Computed values

crystal	space group	case	theory	remark	result
SmTlS2	R-3m	Bi replacing Sm, 1 in 7	r2SCAN meta-GGA	doubtful: the cells may be in different spin or electronic states, so their differences needn't come from the stated change	density of states within about 0.4 eV of the Fermi level 0.402 states/eV per atom; spin polarisation near the Fermi level 83.09 %; net spin moment of the cell 30.18 μB; largest spin moment on one atom 4.998 μB
MgLaSn	P63/mmc	Ag replacing Mg, 1 in 12	r2SCAN+SOC	-	substitution energy -0.08 eV
BaCa2Mg9	C2/m	Sn replacing Mg (site 2 of 3), 1 in 27	r2SCAN meta-GGA	-	lattice constant a 10.87 Å; lattice constant b 6.280 Å; lattice constant c 10.70 Å; mean distance from the doped site to its 6 nearest neighbours 3.106 Å; change in volume per atom -0.467 %
BaRhCu2	R3m	-	r2SCAN meta-GGA	-	volume 21.8 Å³ per atom